Bi2AsS2 (C2/m, #12)
functional: vdW-DF-cx
net magnetization: 0.00 Bohr magnetons per atom

NaNi2Te3 (R-3m, #166)
functional: r²SCAN
net magnetization: 0.00 Bohr magnetons per atom